formula & system & method & remark & Gibbs energy rise at 25 °C (between the two points that set ωB97M-V's barrier) [kJ/mol] \\
\hline
Si–O bond cleavage in the silicon oxynitride cluster model Si(NH$_{2}$)(OH)$_{2}$-OSiH$_{3}$ by HF$_{2}$⁻ in aqueous solution & associative pathway, 3 additional explicit waters, etchant concentration 1 mol/L & B3LYP-D4/C-PCM & this method missed its lab check; probably overstates the barrier, as another protonated group would leave first & 71.3 \\
Si–Si bond scission by OH⁻ in water for the silicon model cluster Si(OH)$_{3}$–SiH$_{3}$ & associative pathway, 2 additional explicit waters, etchant concentration 1 mol/L & B3LYP-D4/C-PCM & this method missed its lab check & 60.0 \\
the aqueous cleavage of the Ge-Ge bond of GeH(GeH3)F-GeH3 (a cluster model of germanium) by F⁻ & 3 further explicit waters, etchant at 1 mol/L, associative path & B3LYP-D4/C-PCM & this method missed its lab check; ωB97M-V's barriers for Ge and SiGe are far above those from measured etch rates & 142.9 \\
aqueous cleavage of the Si-O bond of Si(OH)3-OAs(OH)2 (a cluster model of arsenic-doped oxide) by HF with H3O⁺ & associative reaction path, 1 M etchant as a preformed complex, 3 added explicit waters & B3LYP-D4/C-PCM & this method missed its lab check & 43.5 \\
cleavage by aqueous HF of the Si–N bond of Si(NH$_{2}$)$_{2}$-NH in cyclic Si(NH$_{2}$)$_{2}$NH(SiH$_{2}$NH)$_{2}$, a cluster model for silicon nitride & associative pathway, 3 additional explicit waters, etchant concentration 1 mol/L & B3LYP-D4/C-PCM & this method missed its lab check; probably overstates the barrier, as another protonated group would leave first; ωB97M-V's Si-N barriers are far below those from measured etch rates & 35.7 \\
the aqueous cleavage of the Si-C bond of Si(OH)3-CH=CH2 (a cluster model of a low-k film, as made or after a plasma) by OH⁻ & 3 further explicit waters, etchant at 1 mol/L, associative path & B3LYP-D4/C-PCM & this method missed its lab check; B3LYP-D4 and ωB97M-V disagree, so the saddle may be misplaced & 141.3 \\
the aqueous cleavage of the B-O bond of B(OH)2-OSi(OH)3 (a cluster model of borosilicate glass) by H3PO4 & 2 further explicit waters, etchant at 1 mol/L, associative path & B3LYP-D4/C-PCM & this method missed its lab check & 46.2 \\
the aqueous oxidation of the Si-Si bond of SiH3-SiH3 (a cluster model of silicon) by peracetic acid with HF & 3 further explicit waters, etchant at 1 mol/L, its parts already together, one-step oxidation & B3LYP-D4/C-PCM & this method missed its lab check & 108.0 \\
aqueous cleavage of the Si-O bond of Si(CH3)3-OSi(OH)3 (a cluster model of a silylated oxide or low-k film) by acetic acid & associative pathway, 3 additional explicit waters, etchant concentration 1 mol/L & B3LYP-D4/C-PCM & this method missed its lab check & 120.6 \\
the aqueous cleavage of the Si-O bond of SiF3-OSi(OH)3 (a cluster model of SiO2) by NH2OH (by its O) & 3 further explicit waters, etchant at 1 mol/L, associative path & B3LYP-D4/C-PCM & this method missed its lab check; a lower path may exist & 51.1 \\
H$_{2}$PO$_{4}$⁻-promoted hydrolytic scission of the Si–N bond of the Si3N4 model cluster Si(NH$_{2}$)$_{2}$F-NHSiH$_{3}$ in water & associative pathway, 3 additional explicit waters, etchant concentration 1 mol/L & B3LYP-D4/C-PCM & this method missed its lab check; ωB97M-V's Si-N barriers are far below those from measured etch rates & 30.4 \\
aqueous oxidation of the Si-H bond of Si(OH)-H on an edge of a ten-atom cage cut from silicon and capped with H, as on a (100) face (a cluster model of silicon) by peracetic acid & with 3 extra water molecules treated explicitly, 1 mol L⁻¹ etchant, oxidation via a multistep mechanism & B3LYP-D4/C-PCM & this method missed its lab check & 85.5 \\
aqueous In(OH)$_{2}$(H$_{2}$O)-NH$_{2}$ + OH⁻ reaction (In–N cleavage, InN cluster model) & 3 extra explicit H2O, [etchant] = 1 M, hydrolysis pathway & B3LYP-D4/C-PCM & this method missed its lab check; the metal has fewer neighbors than in many solids, so may react far more easily than its film; the metal may hold too few waters; ωB97M-V's barriers on metals are below measured ones & 26.7 \\
H$_{3}$PO$_{4}$-aided aqueous reaction of water with the SiCN model cluster Si(CH$_{2}$SiH$_{3}$)(OH)$_{2}$-NHSiH$_{3}$ that breaks the Si–N bond & associative pathway, 3 additional explicit waters, etchant concentration 1 mol/L & B3LYP-D4/C-PCM & this method missed its lab check; ωB97M-V's Si-N barriers are far below those from measured etch rates & 42.9 \\
aqueous oxidation of the Si-Si bond of SiH3-SiH3 (a cluster model of silicon) by HO2⁻ & with 3 extra water molecules treated explicitly, 1 mol L⁻¹ etchant, oxidation via a multistep mechanism & B3LYP-D4/C-PCM & this method missed its lab check & 59.7 \\
cleavage of the Si–O bond of Si(CH$_{3}$)$_{3}$–OSiH$_{3}$, a molecular model of a low-κ organosilicate dielectric, by HF together with H$_{3}$PO$_{4}$ in water & direct reaction with 1 M pre-associated etchant without forming an adduct, 3 extra explicit solvent waters & B3LYP-D4/C-PCM & this method missed its lab check & 104.8 \\
the aqueous cleavage of the Si-N bond of Si(NH2)3-NHSiH3 (a cluster model of silicon nitride) by HF with HCl & 3 further explicit waters, etchant at 1 mol/L, its parts already together, associative path & B3LYP-D4/C-PCM & this method missed its lab check; probably overstates the barrier, as another protonated group would leave first; ωB97M-V's Si-N barriers are far below those from measured etch rates & 58.0 \\
the aqueous cleavage of the Si-O bond of Si(CH3)3-OSi(CH3)2(OSi(CH3)3) by OH⁻ & 3 further explicit waters, etchant at 1 mol/L, associative path & B3LYP-D4/C-PCM & this method missed its lab check & 105.2 \\
NH$_{3}$-aided aqueous reaction of water with the SiGe model cluster Ge(SiH$_{3}$)(OH)$_{2}$-SiH$_{3}$ that breaks the Ge–Si bond & associative pathway, 3 additional explicit waters, etchant concentration 1 mol/L & B3LYP-D4/C-PCM & this method missed its lab check; ωB97M-V's barriers for Ge and SiGe are far above those from measured etch rates & 110.2 \\
H$_{3}$O⁺-assisted hydrolysis of Ga(OH)F(H$_{2}$O)–OGa(OH)$_{2}$(H$_{2}$O) (a cluster mimicking Ga$_{2}$O$_{3}$) at the Ga–O bond in water & 3 extra explicit H2O, [etchant] = 1 M, hydrolysis pathway & B3LYP-D4/C-PCM & this method missed its lab check; the metal has fewer neighbors than in many solids, so may react far more easily than its film; the metal may hold too few waters; ωB97M-V's barriers on metals are below measured ones; forms with a further bridge, which can be much lower, were left out & 34.9 \\
splitting of the Si(OH)-Si surface dimer at its Si-Si bond by HF$_{2}$⁻ dissolved in water, on a nine-atom Si(100) cage with added H termination that models silicon & associative pathway, 3 additional explicit waters, etchant concentration 1 mol/L & B3LYP-D4/C-PCM & this method missed its lab check & 59.3 \\
the aqueous cleavage of the Si-Si bond of Si(GeH3)2(OH)-SiH3 (a cluster model of SiGe) by F⁻ & 3 further explicit waters, etchant at 1 mol/L, associative path & B3LYP-D4/C-PCM & this method missed its lab check & 89.7 \\
Sc-N bond breaking by H$_{3}$PO$_{4}$(aq) in ScN modeled as a Sc(OH)$_{2}$(H$_{2}$O)-NHSc(OH)$_{2}$(H$_{2}$O) cluster & extra explicit waters: 3, etchant: 1 M, path: new group binds to the metal first & B3LYP-D4/C-PCM & this method missed its lab check; rough, as its top isn't a saddle; the metal has fewer neighbors than in many solids, so may react far more easily than its film; the metal may hold too few waters; ωB97M-V's barriers on metals are below measured ones; forms with a further bridge, which can be much lower, were left out & 55.7 \\
the aqueous cleavage of the Si-N bond of Si(OH)3-NHCH3 (a cluster model of SiCN) by HF2⁻ & 3 further explicit waters, etchant at 1 mol/L, associative path & B3LYP-D4/C-PCM & this method missed its lab check; ωB97M-V's Si-N barriers are far below those from measured etch rates & 38.4 \\